[PBEsol] InNi2Cu2Y in P-4m2, periodic 2/2 multilayer: near-Fermi-level density of states (DOS, window half-width ≈ 0.4 eV) = 0.642 states/eV per atom
[PBEsol] BiIn8Sb in P-3m1, periodic 1/1 multilayer (remark: doubtful: differences from other cells or methods may come from unequal k-meshes, smearings or other settings): near-Fermi-level density of states (DOS, window half-width ≈ 0.4 eV) = 0.477 states/eV per atom
[PBEsol] Pt3Pd3Nb2 in Pmmm, periodic 1/1 multilayer: ΔHf = -0.6 eV/atom
[PBEsol] YNiCuCd in R3m: near-Fermi-level density of states (DOS, window half-width ≈ 0.4 eV) = 0.607 states/eV per atom
[r2SCAN] NiRh3 in Pm-3m: magnetic moment per atom = 0.7 μB/atom
[mBEEF] Cu3NiPd4 in P4/mmm: near-Fermi-level density of states (DOS, window half-width ≈ 0.4 eV) = 0.684 states/eV per atom, spin polarization near the Fermi level = -37.54 %, max. atomic spin moment ms = 1.125 μB
[HSE06] Au4Pd in Immm: near-Fermi-level density of states (DOS, window half-width ≈ 0.4 eV) = 0.237 states/eV per atom
[RPA@r2SCAN] rutile niobium(IV) oxide: ΔHf = -2.6 eV/atom; vs measured: formation enthalpy = -190.9 kcal/mol (tetragonal, TiO2 type, 298 K)